{"compound": "the gas-phase reaction Si(CH3)2(N(CH3)2)2 + cyclo[OSiH2OSiH2OSiH2] → Si(CH3)2(N(CH3)2)(OSiH2OSiH2OSiH2N(CH3)2)", "system": "second reactant: a molecular model of a siloxane ring of three Si; surface modeled: silica", "method": "ωB97M-V//ωB97X-D3(BJ)", "remark": "not checked against measurements", "activation enthalpy at 298 K (from separated reactants, singlet path) [kJ/mol]": 50.3}
{"compound": "amorphous SiO₂ with 4.1 OH groups/nm²", "system": "C atom (in C3H7ClSi; bonded to 2 H and 2 C) of the adsorbed product of the step O-H* + O-Si(nPr)Cl2* → (O)2Si(nPr)Cl* + HCl (earlier: Si(nPr)Cl3 binds at O-H and loses Cl as HCl), at a coverage of 0.69/nm²", "method": "HSE06 ΔSCF on r2SCAN+rVV10 geometries", "remark": "its lab check passed, but had no case like this; one small patch, and a learned potential made the glass; the surface is metastable, as it has a lower form; the product may have lower forms", "core-level C 1s binding energy (from the vacuum level of the adsorbate-free surface, calibrated to one measured line) [eV]": 290.53}
{"compound": "gas-phase reaction Pb(NEtMe)2 → PbH(NEtMe) + MeN=CHMe", "method": "ωB97M-V//PBE0-D3(BJ)", "remark": "not checked against measurements", "activation enthalpy at 298 K (one step) [kJ/mol]": 111.3, "Gibbs energy of activation at 298 K and 1 bar (one step) [kJ/mol]": 111, "Gibbs energy of activation at 500 K and 1 bar (one step) [kJ/mol]": 110, "Gibbs energy of activation at 700 K and 1 bar (one step) [kJ/mol]": 109}
{"compound": "R-type MoS₂ homobilayer with AbA BcB stacking", "system": "4 GPa out-of-plane compression, bottom-to-top site notation, anions capitalized", "method": "rev-vdW-DF2 with spin-orbit coupling", "remark": "not checked against measurements", "valence band maximum relative to the vacuum above (at Γ) [eV]": -5.472, "share of the valence band maximum on layer 1 from the bottom [%]": 46, "share of the valence band maximum on layer 2 from the bottom [%]": 54, "conduction band minimum relative to the vacuum above (at K) [eV]": -4.565, "share of the conduction band minimum on layer 1 from the bottom [%]": 100, "share of the conduction band minimum on layer 2 from the bottom [%]": 0.00}
{"compound": "reaction TaCp(CO)4* → TaCp(CO)3* + CO* on Al-terminated Al3Ta(110) precovered with 17.2 Al per nm²", "system": "periodic surface cell of 1.86 square nanometres", "method": "optB88-vdW//rev-vdW-DF2", "remark": "the same calculation in rev-vdW-DF2 missed its lab check on clean surfaces' barriers", "activation barrier from the adsorbed reactant [eV]": 0.73, "energy of the transition state relative to the gas-phase reactant [eV]": 0.05, "energy of the transition state less that on the clean surface, both relative to the gas [eV]": 0.73}
{"compound": "the gas-phase ion-pair formation e⁻ + RhCp(PMe3) → Rh(PMe3)⁺ + Cp⁻ + e⁻", "method": "B2GP-PLYP-D3(BJ)//ωB97X-D3(BJ)", "remark": "not checked against measurements; a ground state's spin is unsure", "thermochemical threshold energy at 0 K [eV]": 7.39}
{"compound": "gas-phase reaction Ir(allyl)(CO)2 + NH3 → Ir(NH2)(CO)2 + propene", "method": "CCSD(T)//PBE0-D3(BJ)", "remark": "not checked against measurements", "reaction enthalpy at 298 K [kJ/mol]": 74.1}
{"compound": "one H atom filling a single Ni vacancy 4.0 Å beneath the Ni/Si-terminated (111) facet of NiSi", "system": "axes b < a < c, H sits at the side of the vacancy, whose formation is included", "method": "BEEF-vdW on rescaled rev-vdW-DF2 geometries", "remark": "the same calculation in rev-vdW-DF2 missed its lab check on pure metals", "substitution energy (H taken from gaseous ½ H2, Ni returned to ferromagnetic solid Ni) [eV]": 2.61}
{"compound": "amorphous indium gallium zinc oxide with an atomic ratio of In:Ga:Zn = 5:1:6", "system": "In atom (neighbours O at 2.08, 2.12, 2.13, 2.15, 2.26 and 2.46 Å; nearest metal Zn at 3.02 Å), quenched, defect-free, sample ID 4", "method": "r²SCAN", "remark": "not checked against measurements; a learned potential made the glass", "initial-state In 1s binding-energy shift (relative to its element's mean in the defect-free film) [eV]": -0.31}
{"compound": "rock-salt zirconium(III) nitride", "space_group": "Fm3̄m, no. 225", "system": "diffusion of the As_N-v_N complex, path: the lowest for long-range travel", "method": "r²SCAN", "remark": "a rival form or path lies close; not checked against measurements", "migration volume (positive if pressure raises the barrier) [Å³]": 3.7, "slope of the migration barrier with tensile biaxial strain in the (001) plane (minimum over orientations) [meV/%]": -372, "slope of the migration barrier with tensile biaxial strain in the (001) plane (maximum over orientations) [meV/%]": 42, "slope of the migration barrier with tensile strain under uniaxial stress along [100] (minimum over orientations) [meV/%]": -153, "slope of the migration barrier with tensile strain under uniaxial stress along [100] (maximum over orientations) [meV/%]": 188}
{"compound": "amorphous Ga-Zn mixed oxide with a molar Ga-to-Zn ratio of 1:1", "system": "O vacancy (charge +1; the missing O was bonded to 1 Ga and 2 Zn; nearest metals Ga at 1.6 Å, Zn at 1.8 Å, Zn at 2.3 Å, Ga at 3.1 Å and Ga at 3.5 Å)", "method": "HSE", "remark": "not checked against measurements; a learned potential made the glass", "energy relative to the mean of the two neighbouring charge states (positive if this form is never stable) [eV]": 0.53}
{"compound": "4-layer stack of BN in Ab Bc Cb Bc stacking", "system": "stacking written from the bottom layer up, anion sites capitalized", "method": "LDA", "remark": "not checked against measurements", "lattice constant (fixed at the lone layer's) [Å]": 2.489, "electrostatic potential step (vacuum above minus below) [mV]": 150.4, "out-of-plane 2D polarization (positive upward) [pC/m]": 1.332}
{"compound": "bcc W(110) with an ordered adlayer of one O atom per primitive surface cell", "system": "primitive surface cell", "method": "PBEsol + spin-orbit coupling + Boltzmann transport", "remark": "the same calculation in r2SCAN missed its lab check; the layer's order was imposed; the layer has no moiré or disorder to scatter from", "diffuseness 1 - p of electron scattering (share of drift momentum lost, 0 if specular)": 0.074, "added resistivity times thickness per surface of a thick film (averaged over current directions) [μΩ cm nm]": 1.17, "added resistivity times thickness per surface of a thick film (current along [001]) [μΩ cm nm]": 0.39, "added resistivity times thickness per surface of a thick film (current along [1-10]) [μΩ cm nm]": 2.00}
{"compound": "amorphous Al₂O₃ with 7.2 OH/nm²", "system": "reaction C4H4N* + H2 → pyrrole + H* at a full inhibitor layer of pyrrole (bound by pyrrole + OH* → C4H4N* + H2O; 2.7 per nm²), surface cell area 1.11 nm², p = 10 Pa", "method": "transition-state theory on optB88-vdW//r2SCAN+rVV10", "remark": "r2SCAN+rVV10 missed its lab check on layers' densities and losses; one patch of a glass that a learned potential made; the slab has a lower form", "Arrhenius activation energy of desorption of the gaseous product (250 °C) [eV]": 0.69, "log10 of the rate constant of desorption of the gaseous product in s⁻¹ (250 °C)": 9.5}
{"compound": "gaseous BBr3⁻", "system": "doublet, anion of: boron tribromide", "method": "ωB97X-D3(BJ)", "Hirshfeld charge on the B atom [e]": -0.16, "Hirshfeld charge on each Br atom [e]": -0.28, "Hirshfeld spin population on the B atom": 0.66, "Hirshfeld spin population on each Br atom": 0.11}
{"compound": "CsCl-type LuPd", "space_group": "Pm3̄m, no. 221", "system": "single-crystalline, (001) top surface, in-plane current with I ⟂ [100], specularity parameter p = 0 at all surfaces", "method": "r2SCAN + a Boltzmann size-effect model", "remark": "not checked against measurements; its bulk resistivity comes from a calculation that missed its lab check", "thin-film resistivity at 295 K (5 nm thick) [μΩ cm]": 12.1, "thin-film resistivity at 295 K (10 nm thick) [μΩ cm]": 10.1, "thin-film resistivity at 295 K (20 nm thick) [μΩ cm]": 8.97}
{"compound": "the aqueous cleavage of the Si-O bond of Si(OH)3-OB(OH)2 (a cluster model of borosilicate glass) by HF with H3O⁺", "system": "3 further explicit waters, etchant at 1 mol/L, its parts already together, an alternative to the lowest path found, associative path", "method": "ωB97M-V/C-PCM//B3LYP-D4", "remark": "this method missed its lab check", "Gibbs energy barrier at 25 °C (largest rise from the reactants or any minimum reached first) [kJ/mol]": 65.3}
{"compound": "surface reaction CH₃CH₂C(O)CHCCHC* + O* ⟶ CH₃CHC(O)CHCCHC* + OH* on the Ru(0001) slab", "method": "harmonic transition-state theory on rev-vdW-DF2", "remark": "this method missed its lab check on barriers; the barrier may be too low, as DFT didn't follow the whole path", "log10 of the forward rate constant in s⁻¹ (200 °C, per site at unit coverages)": 0.8, "log10 of the forward rate constant in s⁻¹ (300 °C, per site at unit coverages)": 2.9, "log10 of the forward rate constant in s⁻¹ (400 °C, per site at unit coverages)": 4.4, "log10 of the backward rate constant in s⁻¹ (300 °C, per site at unit coverages)": 6.8}
{"compound": "CuAl2", "space_group": "I4/mcm", "system": "Ni on Cu's site", "method": "r²SCAN", "remark": "not checked against measurements", "solution energy (against bulk Ni and bulk Cu) [eV]": -0.92}
{"compound": "gaseous GaMe(OMe)2", "system": "name: dimethoxo(methyl)gallium", "method": "ωB97X-D3(BJ)", "Ga-C distance (center to ligand) [Å]": 1.944, "shortest Ga-O distance (center to ligand) [Å]": 1.777, "longest Ga-O distance (center to ligand) [Å]": 1.790, "smallest C-Ga-O angle [degrees]": 123, "largest C-Ga-O angle [degrees]": 125, "O-Ga-O angle [degrees]": 112}
{"compound": "NH₂/NH-terminated amorphous Si₃N₄ (4.3 NH₂/nm², 4.3 NH/nm²)", "system": "reaction N-H* + SiMe3Cl → N-SiMe3* + HCl (SiMe3Cl = chlorotrimethylsilane), surface cell area 1.16 nm², p = 10 Pa", "method": "transition-state theory on ωB97M-V//r2SCAN+rVV10", "remark": "r2SCAN+rVV10 missed its lab check on sticking probabilities; its edge-sharing tetrahedra may be unusually reactive; one patch of a glass that a learned potential made; the slab has a lower form", "Arrhenius activation energy of the reaction from the adsorbed state (250 °C) [eV]": 1.07, "log10 of the rate constant of the reaction from the adsorbed state in s⁻¹ (250 °C)": 0.1, "log10 of the reaction probability per collision (250 °C)": -11.2}
{"compound": "H at an interstitial site in amorphous In-Zn oxide (In:Zn = 2:1 at. ratio)", "system": "averaged over sites", "method": "DD-PBE0", "remark": "a learned potential made the glass; not checked against measurements; in r2SCAN it would probably ionise first at some sites; a larger cell would probably lower r2SCAN's barrier at some sites", "lowest single-hop barrier (charge -1, H moves among the metals) [eV]": 0.98}
{"compound": "SiMe4 adsorbed on 4H-SiC(0001), with one OH on each top Si atom", "system": "coverage 1.02 × 10¹⁴ cm⁻², molecular state", "method": "HSE06-D3//r2SCAN+rVV10", "remark": "not checked against measurements; an idealized termination", "adsorption energy (negative if bound) [eV]": -0.40}
{"compound": "fluorinated monoclinic HfO2(-111), with 18.3 F per nm²", "system": "reaction Hf* + 4 F* + 4 HBr(g) → Hf vacancy + HfBr4(g) + 4 HF(g) at a top Hf atom (originally bonded to already come out onto the surface, 6.3 Å from its site, and has 6 F), in a rebuilt form of the surface, 1.31 nm² cell", "method": "ωB97M-V//r2SCAN+rVV10", "remark": "r2SCAN+rVV10 missed its lab check on which materials etch; the surface has many rebuilt forms, and lower ones may exist; the surface is metastable, as it has a lower form", "overall reaction energy per atom removed [eV]": 3.72}
{"compound": "gas-phase reaction Si(OH)(OtBu)3 → Si(OH)(OtBu)2 + OtBu", "method": "ωB97M(2)//PBE0-D3(BJ)", "remark": "not checked against measurements", "bond dissociation enthalpy at 298 K [kJ/mol]": 531.1}
{"compound": "Al3Li", "space_group": "Pm-3m", "system": "interstitial Li", "method": "PBEsol + transition-state theory with r2SCAN vibrations", "remark": "the same calculation in r2SCAN missed its lab check on diffusion in compounds", "log10 of the defect's own diffusion coefficient in cm²/s at 300 °C": -3.9}
{"compound": "baddeleyite (zirconium(IV) oxide)", "system": "germanium at the zirconium position (GeZr), total magnetic moment 1 μB for q = -1 and 0 μB for q = -2", "method": "r2SCAN + one-dimensional multiphonon theory with HSE06 coupling", "remark": "one charge is never the lowest (negative U); the host also self-traps holes; other routes probably dominate; such values missed their lab check badly, and real capture can be far faster", "direct multiphonon capture cross-section at 300 K (hole capture at charge -2) [cm²]": 6.6e-21}
{"compound": "an O vacancy with added N near the interface of amorphous Al2O3 on amorphous In3GaZn2O8", "system": "6.7 Å into the amorphous In3GaZn2O8 from interface 2", "method": "r²SCAN", "remark": "one site in one model; the defect moves or rebonds away from this site; a lower structure may be missing; includes a wider rearrangement of the stack; an unsure charge correction; not checked against measurements", "passivation reaction energy (negative if exothermic) exchanging atoms with N2 molecules (Fermi level at mid-gap of amorphous In3GaZn2O8) [eV]": 3.29, "passivation reaction energy (negative if exothermic) from NH3, releasing 3/2 H2 (Fermi level at mid-gap of amorphous In3GaZn2O8) [eV]": 4.28}
{"compound": "substitutional Ti on the Ta site in amorphous Cu₅₀Ta₅₀", "system": "averaged over sites", "method": "r²SCAN", "remark": "this method missed its lab check; a learned potential made the glass; only 2 sites gave a value; sites were chosen for an easy hop of the host's atom", "activation energy of the vacancy hop relative to Ta's own (barrier difference less binding) [eV]": -0.32}
{"compound": "bilayer of WSSe (S-W-Se from the bottom) on WSSe (Se-W-S from the bottom) midway between AbA BcB and AbA CaC stacking", "system": "stacking written from the bottom layer up, anion sites capitalized", "method": "rev-vdW-DF2", "remark": "not checked against measurements; sensitive to the choice of valence shells", "energy relative to AbA BcB stacking [meV per unit cell]": 16.81, "interlayer spacing between the facing atomic planes [Å]": 3.123}
{"compound": "gas-phase dissociation Si(NMe2)2(OH)⁺ → Si(NMe2)2⁺ + OH", "method": "ωB97M-V//ωB97X-D3(BJ)", "remark": "not checked against measurements", "dissociation energy at 0 K [eV]": 5.59}
{"compound": "columnar-ordered Y-substituted wurtzite AlN (Y on 16.7% of cation sites, filled columns parallel to the c axis)", "system": "σ = 0, Al₄₀Y₈N₄₈ supercell", "method": "HSE", "longitudinal sound speed along c at open circuit [km/s]": 9.66}